Computed values

crystal & space group & theory & electron λ$_{mfp}$ (300 K, r2SCAN, any SOC correction applied) [nm] & phonon-limited electrical resistivity at 300 K [μΩ·cm] & r2SCAN square-wire resistivity ρ (w = 8 nm, T = 300 K, any SOC correction included) [μΩ·cm] & Drude relaxation time at 300 K (r2SCAN, with any spin-orbit correction) [fs] & r2SCAN electrical resistivity anisotropy ratio (max/min, including any SOC correction) & electrical resistivity due to phonon scattering at 300 K in the direction of highest conductivity (r²SCAN plus any spin-orbit coupling correction) [μΩ·cm] \\
\hline
W$_{5}$Ta$_{2}$ & R$\bar{3}$m, no. 166 & the Boltzmann equation for a metal (on r²SCAN's electron-phonon coupling, with PBEsol's spin-orbit correction) & 26.1 & 4.99 & 17.7 & 28.9 & 1.22 & 4.69 \\